formula, symmetry, theory, enthalpy of formation [eV/atom]
Cs2AgPbBrCl5, I4, DFT-PBEsol, -1.35
LaYPt2, #38, r2SCAN+SOC, -1.26
Fe3Co2Ni7, #47, DFT-PBEsol, -0.07
Sc4BiTeSe2, #119, DFT (r2SCAN), -1.39